{"formula": "ScHCl", "sg": "R-3m", "xc": "HSE06 + spin-orbit coupling", "undoped conductivity over relaxation time (300 K) [×10¹⁸ per Ω m s]": 33, "undoped conductivity over relaxation time (600 K) [×10¹⁸ per Ω m s]": 35, "undoped conductivity over relaxation time (900 K) [×10¹⁸ per Ω m s]": 38}